Within LC-ωPBE-D3(BJ)/SMD//B3LYP-D4, Si-N bond breaking by acid hydrolysis (H₃O⁺, aqueous) in the Si(NH₂)₃-N(CH₃)SiH₃ cluster model of SiCN (3 further explicit waters, etchant at 1 mol/L, associative path) (remark: this method missed its lab check; in ωB97M-V/SMD it lies below a neighboring minimum, so is no barrier from that side) is found to have a Gibbs free energy of TS5 (H transfer) relative to the separated reactants at 25 °C of -69.9 kJ/mol.